We ran WC on intermetallic V2RhPt3 (Pmm2) (remark: doubtful: it includes the strain energy of another functional's geometry) and found that its heat of formation is -0.5 eV per atom.
We ran r²SCAN on Co incorporated on the Sn sublattice (Co_Sn) in NiAs-type SnIr (with 16.7% cobalt) and found that its DOS near EF (about ±0.4 eV) is 0.535 states/eV per atom, its spin polarization P close to the Fermi level is -20.31 %, its net spin magnetization integrated over the cell is 2.984 μ_B and its largest atomic spin magnetic moment is 2.370 μ_B.